| compound | space group | case | functional | remark | result | lab value |
|---|---|---|---|---|---|---|
| cubic WO$_{3}$ | - | - | r²SCAN | - | hull distance 45 meV per atom; atomization energy per atom 6.39 eV per atom; mass density 7.04 g/cc; heat of formation with spin-orbit effects included -2.253 eV per atom | formation enthalpy = -843 kJ/mol, or -2.18 eV/atom (ReO3 type); WO3 (P21/c): cohesive energy = 2439.8 kJ/mol (enthalpy of atomisation at 298.15 K); WO3 (monoclinic, P21/c): density = 7.2 g/cm³ |
| Pb$_{2}$ZrTiO$_{6}$ | R3m | H$_\text{i}$ defect | HSE | - | PL band width W(300 K) for hole capture by the 0 state 0.63 eV | - |
| InSbS$_{3}$ | Pnma | S$_\text{i}$ defect | r2SCAN+rVV10 with HSE06 band edges | further charges may be stable | 0–0 transition energy for hole capture starting from charge state +1 1.10 eV; reorganization energy for hole capture by the q = +1 defect 1.07 eV | - |
| RbC4O3SF9 | P21/c | - | r2SCAN+rVV10 | - | hull distance 146 meV per atom; atomization energy per atom 4.51 eV per atom; mass density 2.75 g/cc | - |
| Ba$_{2}$LaBiO$_{6}$ | C2/m | (100) facet, top layer O, then 2 Ba, from the bulk band edges | HSE | - | CBM depth below vacuum 1.6 eV | - |
| ZnGeAsP | Cc | (010) facet, top layer ZnGeAsP, then ZnGeAsP, from the bulk band edges | HSE | - | CBM depth below vacuum 3.8 eV | - |
| BaGaAlTe$_{4}$ | P4/nbm | (100) facet, top layer 2 Te, then BaGaAl, from the bulk band edges | r2SCAN+rVV10 | - | ionization energy 5.6 eV | - |
| Ta3SeI7 | P63mc | - | r2SCAN+rVV10 | - | exfoliation energy per unit area 19.4 meV Å⁻²; per-atom exfoliation energy 88 meV per atom; vacuum level difference between the two sides of the monolayer 0.91 eV; monolayer thickness between outermost atomic centers 3.75 angstrom | - |
| BaTiO3 | C2221 | interstitial H | r2SCAN with HSE06 band edges | further charges may be stable | number of unpaired electrons in the +1 charge state 0.00; number of unpaired electrons in the 0 charge state 1 | - |
| YAlTeO$_{6}$ | P$\bar{3}$1c | V$_\text{Te}$ defect | r2SCAN with HSE06 band edges | - | (+/0) defect level above the top of the valence band 2.30 eV; (+/0) defect level below the bottom of the conduction band 3.34 eV; (0/−) defect level above the top of the valence band 2.42 eV; (0/−) defect level below the bottom of the conduction band 3.22 eV; (−/2−) defect level above the top of the valence band 3.02 eV; (−/2−) defect level below the bottom of the conduction band 2.61 eV | - |
| CaCrP$_{2}$O$_{7}$ | P$\bar{1}$ | (001) facet, top layer O, then O, from the bulk band edges | r2SCAN+U | - | CBM depth below vacuum 3.0 eV | - |
| SrMgB$_{2}$O$_{5}$ | P2$_{1}$/c | (100) facet, top layer O, then O and MgB, from the bulk band edges | r²SCAN | - | ionization energy 6.5 eV | - |
| HfSiO$_{4}$ | I4$_{1}$/amd | V$_\text{O}$-F$_\text{O}$ | HSE | - | binding energy of the complex for F$_\text{O}^{+}$ + V$_\text{O}^{2+}$ ⇌ (F$_\text{O}$-V$_\text{O}$)$^{3+}$ (positive if bound) 0.27 eV; binding energy of the complex for F$_\text{O}^{+}$ + V$_\text{O}^{0}$ ⇌ (F$_\text{O}$-V$_\text{O}$)$^{+}$ (positive if bound) 0.48 eV | - |
| Y3ScO6 | Cmc21 | interstitial Y | HSE | further charges may be stable | (3+/2+) defect level above the top of the valence band 4.01 eV; (3+/2+) defect level below the bottom of the conduction band 1.38 eV; (2+/+) defect level above the top of the valence band 4.79 eV; (2+/+) defect level below the bottom of the conduction band 0.60 eV | - |
| BiScS3 | P21/m | Bi vacancy | HSE | - | (+/−) defect level above the top of the valence band 0.79 eV; (+/−) defect level below the bottom of the conduction band 1.02 eV; (−/3−) defect level above the top of the valence band 1.03 eV; (−/3−) defect level below the bottom of the conduction band 0.78 eV | - |
| LaAgTeS | R$\bar{3}$m | (0001) facet, top layer Ag, then Te, from the bulk band edges | r2SCAN+rVV10 | - | ionization energy 5.5 eV | - |